Computed values

DFT-r2SCAN predicts that a near-interface O vacancy in a-Al2O3/β-Ga2O3(-201) (3-coordinated site (all Al) in amorphous Al2O3, 5.4 Å away from interface 2) (remark: one site in one model; a metastable level in HSE06; not converged with the cell's size; the same calculation in HSE06 missed its lab check) has a (+1/0) trap energy level above the β-Ga2O3 valence band (E_T − E_V) of 2.96 eV.